First-principles data

With ωB97M-V/C-PCM//B3LYP-D4, we obtain for the aqueous cleavage of the Si-O bond of SiF3-OSi(OH)3 (a cluster model of SiO2) by HO2⁻ (keeping its O-O bond) (3 further explicit waters, etchant at 1 mol/L, associative path) (remark: this method missed its lab check) a Gibbs energy barrier at 25 °C (largest rise from the reactants or any minimum reached first, even off the path) of 66.7 kJ/mol and a log10 of the Eyring rate per bond in s⁻¹ (25 °C, 1 mol/L of etchant) of 1.1.
With r²SCAN-D4/SMD//B3LYP-D4, we obtain for HCl attack on a Sc(OH)F(H2O)-OSc(OH)2(H2O) cluster representing Sc2O3 with Sc–O bond rupture in aqueous medium (extra explicit H2O: 3, etchant: 1 M and pre-associated, path: alternative to the lowest found, first step: metal binds the incoming group) (remark: this method missed its lab check; the vibrations don't confirm a saddle; the metal has fewer neighbors than in many solids, so may react far more easily than its film; the metal may hold too few waters; ωB97M-V's barriers on metals are below measured ones; forms with a further bridge, which can be much lower, were left out) a Gibbs energy barrier at 25 °C (largest rise from the reactants or any minimum reached first) of 56.5 kJ/mol.
Calculations on HF-mediated Si–O bond hydrolysis in Si(OH)3–OSiH3 (SiO2 cluster model) in water (associative attack at 1 molar etchant, with 3 more water molecules included explicitly) with ωB97M-V/SMD//B3LYP-D4 (remark: this method missed its lab check) yield a Gibbs energy barrier at 25 °C (largest rise from the reactants or any minimum reached first) of 86.9 kJ/mol, a log10 of the Eyring rate per bond in s⁻¹ (25 °C, 1 mol/L of etchant) of -2.4 and a log10 of the second-order Eyring rate constant per bond in L mol⁻¹ s⁻¹ (25 °C, dilute limit) of -2.4.
With r²SCAN-D4/SMD//B3LYP-D4, we obtain for the aqueous cleavage of the Ge-O bond of Ge(OH)3-OGe(OH)3 (a cluster model of GeO2) by NH3 (3 further explicit waters, etchant at 1 mol/L, an alternative to the lowest path found, associative path) (remark: this method missed its lab check) a Gibbs energy barrier at 25 °C (largest rise from the reactants or any minimum reached first) of 54.2 kJ/mol.
With ωB97M-V/SMD//B3LYP-D4, we obtain for the breaking of the Si-N bond by H2F3⁻(aq) in SiN_x modeled as the cluster Si(NHSiH3)3-NH2 (associative attack at 1 molar etchant, with 3 more water molecules included explicitly) (remark: this method missed its lab check; ωB97M-V's Si-N barriers are far below those from measured etch rates) a Gibbs energy barrier at 25 °C (largest rise from the reactants or any minimum reached first) of 24.3 kJ/mol and a log10 of the Eyring rate per bond in s⁻¹ (25 °C, 1 mol/L of etchant) of 8.5.
With ωB97M-V/SMD//B3LYP-D4, we obtain for the aqueous cleavage of the Si-O bond of SiF3-OSi(OH)F2 (a cluster model of SiO2) by H3PO4 (3 further explicit waters, etchant at 1 mol/L, an alternative to the lowest path found, associative path) (remark: this method missed its lab check; the vibrations don't confirm a saddle) a Gibbs energy barrier at 25 °C (largest rise from the reactants or any minimum reached first) of 59.0 kJ/mol.
With ωB97M-V/SMD//B3LYP-D4, we obtain for acid hydrolysis of the Si–N bond in the silicon nitride cluster model Si(NH2)2(OH)-NHSiH3 by H3O⁺ in aqueous solution (no further explicit waters, etchant at 1 mol/L, an alternative to the lowest path found, associative path) (remark: this method missed its lab check; with so few waters the separated reactants lie too high, so the etchant seems too reactive; ωB97M-V's Si-N barriers are far below those from measured etch rates) a Gibbs energy barrier at 25 °C (largest rise from the reactants or any minimum reached first) of 130.6 kJ/mol.
Calculations on the aqueous cleavage of the Si-Ge bond of SiH2(GeH3)-GeH3 (a cluster model of SiGe) by HF (3 further explicit waters, etchant at 1 mol/L, an alternative to the lowest path found, associative path) with ωB97M-V/C-PCM//B3LYP-D4 (remark: this method missed its lab check; ωB97M-V's barriers for Ge and SiGe are far above those from measured etch rates) yield a Gibbs energy barrier at 25 °C (largest rise from the reactants or any minimum reached first) of 112.9 kJ/mol.
With PBE0-D3(BJ)/SMD//B3LYP-D4, we obtain for the aqueous cleavage of the Si-C bond of Si(OH)3-CH2SiH3 (a cluster model of SiC or SiCO) by OH⁻ with N(CH3)4⁺ (with 3 extra water molecules treated explicitly, 1 mol L⁻¹ preassembled etchant, via an associative pathway) (remark: this method missed its lab check) a Gibbs energy barrier at 25 °C (largest rise from the reactants or any minimum reached first) of 109.1 kJ/mol and a log10 of the Eyring rate per bond in s⁻¹ (25 °C, 1 mol/L of preassociated etchant) of -6.3.
With ωB97M-V/SMD//B3LYP-D4, we obtain for the aqueous cleavage of the Si-O bond of Si(OH)3-OAl(OH)2(H2O) (a cluster model of a silicate of Al) by water (helped by H3PO4) (3 further explicit waters, etchant at 1 mol/L, an alternative to the lowest path found, associative path) (remark: this method missed its lab check; the metal has fewer neighbors than in many solids, so may react far more easily than its film; the metal may hold too few waters; forms with a further bridge, which can be much lower, were left out) a Gibbs energy barrier at 25 °C (largest rise from the reactants or any minimum reached first) of 77.8 kJ/mol.
With LC-ωPBE-D3(BJ)/SMD//B3LYP-D4, we obtain for the cleavage by aqueous H3PO4 of the P–O bond in the PSG cluster model PO(OH)2-OSi(OH)3 (3 additional explicit water molecules, 1 M etchant, direct pathway without adduct formation) (remark: this method missed its lab check) a Gibbs energy barrier at 25 °C (largest rise from the reactants or any minimum reached first) of 159.3 kJ/mol and a log10 of the Eyring rate per bond in s⁻¹ (25 °C, 1 mol/L of etchant) of -15.1.
Calculations on Ge–Ge scission by HCl in aqueous media (germanium modeled as the GeH2(GeH3)–GeH3 cluster) (microsolvated by 3 additional H2O, c(preassociated etchant) = 1 mol/L, direct path without an adduct) with ωB97M-V/SMD//B3LYP-D4 (remark: this method missed its lab check; ωB97M-V's barriers for Ge and SiGe are far above those from measured etch rates) yield a Gibbs energy barrier at 25 °C (largest rise from the reactants or any minimum reached first) of 141.7 kJ/mol and a log10 of the Eyring rate per bond in s⁻¹ (25 °C, 1 mol/L of preassociated etchant) of -12.0.
With LC-ωPBE-D3(BJ)/SMD//B3LYP-D4, we obtain for the aqueous cleavage of the Si-O bond of Si(OH)3-OSi(OH)3 (a cluster model of SiO2) by NH3 (3 further explicit waters, etchant at 1 mol/L, associative path) (remark: this method missed its lab check) a Gibbs energy barrier at 25 °C (largest rise from the reactants or any minimum reached first) of 100.0 kJ/mol and a log10 of the Eyring rate per bond in s⁻¹ (25 °C, 1 mol/L of etchant) of -4.7.
With ωB97M-V/SMD//B3LYP-D4, we obtain for the aqueous oxidation of the Si-Si bond of SiH2(OH)-Si(GeH3)3 (a cluster model of SiGe) by H2O2 (3 further explicit waters, etchant at 1 mol/L, a second alternative to the lowest path found, multistep oxidation) (remark: this method missed its lab check) a Gibbs energy barrier at 25 °C (largest rise from the reactants or any minimum reached first) of 99.6 kJ/mol.
With LC-ωPBE-D3(BJ)/SMD//B3LYP-D4, we obtain for V-O bond breaking by F⁻(aq) in V2O5 modeled as a VO(OH)2-OVO(OH)2 cluster (explicit solvation by 3 further H2O, 1 mol dm⁻³ etchant, mechanism in which the metal first coordinates the new ligand) (remark: this method missed its lab check; the metal has fewer neighbors than in many solids, so may react far more easily than its film; the metal may hold too few waters; ωB97M-V's barriers on metals are below measured ones; forms with a further bridge, which can be much lower, were left out) a Gibbs energy barrier at 25 °C (largest rise from the reactants or any minimum reached first) of 37.2 kJ/mol and a log10 of the Eyring rate per bond in s⁻¹ (25 °C, 1 mol/L of etchant) of 6.3.
With ωB97M-V/C-PCM//B3LYP-D4, we obtain for the aqueous oxidation of the Si-H bond of Si(OSiH3)(SiH3)2-H (a cluster model of silicon's native oxide) by H2O2 (3 additional explicit water molecules, 1 M etchant, stepwise oxidation) (remark: this method missed its lab check) a Gibbs energy barrier at 25 °C (largest rise from the reactants or any minimum reached first) of 136.0 kJ/mol and a log10 of the Eyring rate per bond in s⁻¹ (25 °C, 1 mol/L of etchant) of -11.0.
Calculations on the aqueous oxidation of the Si-Si bond of SiH(OH)-SiH2 in the ring SiH(OH)(SiH2)4 (a cluster model of amorphous silicon) by H2O2 (3 additional explicit water molecules, 1 M etchant, stepwise oxidation) with ωB97M-V/C-PCM//B3LYP-D4 (remark: this method missed its lab check) yield a Gibbs energy barrier at 25 °C (largest rise from the reactants or any minimum reached first) of 85.0 kJ/mol and a log10 of the Eyring rate per bond in s⁻¹ (25 °C, 1 mol/L of etchant) of -2.1.
Calculations on NH3-mediated Si–Ge bond hydrolysis in Si(GeH3)(OH)2–GeH3 (SiGe cluster model) in water (associative attack at 1 molar etchant, with 3 more water molecules included explicitly) with LC-ωPBE-D3(BJ)/SMD//B3LYP-D4 (remark: this method missed its lab check; ωB97M-V's barriers for Ge and SiGe are far above those from measured etch rates) yield a Gibbs energy barrier at 25 °C (largest rise from the reactants or any minimum reached first) of 58.4 kJ/mol and a log10 of the Eyring rate per bond in s⁻¹ (25 °C, 1 mol/L of etchant) of 2.6.
With ωB97M-V/SMD//B3LYP-D4, we obtain for the aqueous cleavage of the Ti-N bond of Ti(OOH)(OH)2-NHTi(OH)3 (a cluster model of titanium nitride in peroxide) by water (neat H₂O, hydrolytic route, 3 added explicit H₂O) (remark: this method missed its lab check; the metal has fewer neighbors than in many solids, so may react far more easily than its film; the metal may hold too few waters; ωB97M-V's barriers on metals are below measured ones; forms with a further bridge, which can be much lower, were left out) a Gibbs energy barrier at 25 °C (largest rise from the reactants or any minimum reached first) of 23.2 kJ/mol and a log10 of the Eyring rate per bond in s⁻¹ (25 °C, in pure water) of 8.7.
With PBE0-D3(BJ)/SMD//B3LYP-D4, we obtain for the aqueous cleavage of the Si-O bond of Si(OH)-O at a bridgehead of the cage Si(OSiH2O)3SiH (a cluster model of SiO2) by HF2⁻ (3 further explicit waters, etchant at 1 mol/L, associative path) (remark: this method missed its lab check) a Gibbs energy barrier at 25 °C (largest rise from the reactants or any minimum reached first) of 51.3 kJ/mol and a log10 of the Eyring rate per bond in s⁻¹ (25 °C, 1 mol/L of etchant) of 3.8.
With LC-ωPBE-D3(BJ)/SMD//B3LYP-D4, we obtain for the aqueous scission of the silicon–oxygen bond in SiF3-OSi(OSiH3)3 (a molecular model for SiO2) by HF in the presence of H3O⁺ (with 3 extra water molecules treated explicitly, 1 mol L⁻¹ preassembled etchant, via an associative pathway) (remark: this method missed its lab check) a Gibbs energy barrier at 25 °C (largest rise from the reactants or any minimum reached first) of 52.1 kJ/mol and a log10 of the Eyring rate per bond in s⁻¹ (25 °C, 1 mol/L of preassociated etchant) of 3.7.
With LC-ωPBE-D3(BJ)/SMD//B3LYP-D4, we obtain for ethylenediamine-promoted Si–O bond hydrolysis of the SiO2 cluster model Si(OH)3-OSi(OH)3 in water (associative attack at 1 molar etchant, with 3 more water molecules included explicitly) (remark: this method missed its lab check) a Gibbs energy barrier at 25 °C (largest rise from the reactants or any minimum reached first) of 45.5 kJ/mol and a log10 of the Eyring rate per bond in s⁻¹ (25 °C, 1 mol/L of etchant) of 4.8.
With ωB97M-V/SMD//B3LYP-D4, we obtain for the aqueous cleavage of the Si-H bond of Si-H at a corner of a ten-atom cage cut from silicon and capped with H, as on a (111) face (a cluster model of silicon) by F⁻ (associative attack at 1 molar etchant, with 3 more water molecules included explicitly) (remark: this method missed its lab check) a Gibbs energy barrier at 25 °C (largest rise from the reactants or any minimum reached first) of 137.5 kJ/mol, a log10 of the Eyring rate per bond in s⁻¹ (25 °C, 1 mol/L of etchant) of -11.3 and a log10 of the second-order Eyring rate constant per bond in L mol⁻¹ s⁻¹ (25 °C, dilute limit) of -11.3.
Calculations on the water-only wet etch step on an oxidized Hf nitride surface (cluster Hf(OH)3-NHHf(OH)3, Hf-N bond hydrolyzed) (neat H₂O, hydrolytic route, 3 added explicit H₂O) with PBE0-D3(BJ)/SMD//B3LYP-D4 (remark: this method missed its lab check; the metal has fewer neighbors than in many solids, so may react far more easily than its film; the metal may hold too few waters; ωB97M-V's barriers on metals are below measured ones; forms with a further bridge, which can be much lower, were left out) yield a Gibbs energy barrier at 25 °C (largest rise from the reactants or any minimum reached first) of 45.9 kJ/mol and a log10 of the Eyring rate per bond in s⁻¹ (25 °C, in pure water) of 4.8.
Calculations on the aqueous cleavage of the Ge-O bond of GeF3-OSiH3 (a cluster model of SiGe's oxide) by H2O2 (keeping its O-O bond) (3 further explicit waters, etchant at 1 mol/L, associative path) with ωB97M-V/SMD//B3LYP-D4 (remark: this method missed its lab check) yield a Gibbs energy barrier at 25 °C (largest rise from the reactants or any minimum reached first, even off the path) of 52.6 kJ/mol and a log10 of the Eyring rate per bond in s⁻¹ (25 °C, 1 mol/L of etchant) of 3.6.
Calculations on the aqueous cleavage of the Si-Si bond of SiH3-SiH3 (a cluster model of silicon) by F⁻ with NH4⁺ (3 further explicit waters, etchant at 1 mol/L, its parts already together, a second alternative to the lowest path found, associative path) with PBE0-D3(BJ)/SMD//B3LYP-D4 (remark: this method missed its lab check) yield a Gibbs energy barrier at 25 °C (largest rise from the reactants or any minimum reached first) of 105.1 kJ/mol.
Calculations on hydrolytic cleavage of the silicon–germanium bond of the SiGe model compound Si(OH)3-GeH3 by H2O in an aqueous medium (extra explicit H2O: 3, medium: pure water, mechanism: associative) with r²SCAN-D4/SMD//B3LYP-D4 (remark: this method missed its lab check; ωB97M-V's barriers for Ge and SiGe are far above those from measured etch rates) yield a Gibbs energy barrier at 25 °C (largest rise from the reactants or any minimum reached first) of 69.3 kJ/mol and a log10 of the Eyring rate per bond in s⁻¹ (25 °C, in pure water) of 0.7.
With r²SCAN-D4/SMD//B3LYP-D4, we obtain for Ge cluster model GeH2F-GeH3 undergoing Ge-Ge oxidation by peroxyacetic acid in water (3 additional explicit water molecules, 1 M etchant, stepwise oxidation) (remark: this method missed its lab check; ωB97M-V's barriers for Ge and SiGe are far above those from measured etch rates) a Gibbs energy barrier at 25 °C (largest rise from the reactants or any minimum reached first) of 70.2 kJ/mol and a log10 of the Eyring rate per bond in s⁻¹ (25 °C, 1 mol/L of etchant) of 0.5.
With PBE0-D3(BJ)/SMD//B3LYP-D4, we obtain for the splitting of the silicon model compound SiH(SiH3)(OH)-SiH3 at the Si-Si bond by the OH⁻ anion in water (associative attack at 1 molar etchant, with 3 more water molecules included explicitly) (remark: this method missed its lab check) a Gibbs energy barrier at 25 °C (largest rise from the reactants or any minimum reached first) of 55.7 kJ/mol and a log10 of the Eyring rate per bond in s⁻¹ (25 °C, 1 mol/L of etchant) of 3.0.
Calculations on the aqueous cleavage of the Si-O bond of Si(OSiH3)3-OH (a cluster model of SiO2) by H2SO4 (3 further explicit waters, etchant at 1 mol/L, its parts already together, associative path) with ωB97M-V/C-PCM//B3LYP-D4 (remark: this method missed its lab check) yield a Gibbs energy barrier at 25 °C (largest rise from the reactants or any minimum reached first) of 66.0 kJ/mol and a log10 of the Eyring rate per bond in s⁻¹ (25 °C, 1 mol/L of preassociated etchant) of 1.2.
Calculations on cleavage of the Si–C bond in SiF3-CH3, a molecular model of low-k organosilicate glass, by the F⁻ ion in water (4 additional explicit water molecules, 1 M etchant, associative pathway, not the lowest path found) with LC-ωPBE-D3(BJ)/SMD//B3LYP-D4 (remark: this method missed its lab check; a structure keeps a stray imaginary mode) yield a Gibbs energy barrier at 25 °C (largest rise from the reactants or any minimum reached first) of 134.7 kJ/mol.
Calculations on NH2O⁻-induced rupture of the Si–C bond of Si(OH)3-CH2SiH3 (a molecular model of SiC or SiCO) in aqueous media (associative attack at 1 molar etchant, with 3 more water molecules included explicitly) with ωB97M-V/C-PCM//B3LYP-D4 (remark: this method missed its lab check; B3LYP-D4 and ωB97M-V disagree, so the saddle may be misplaced) yield a Gibbs energy barrier at 25 °C (largest rise from the reactants or any minimum reached first) of 125.0 kJ/mol and a log10 of the Eyring rate per bond in s⁻¹ (25 °C, 1 mol/L of etchant) of -9.1.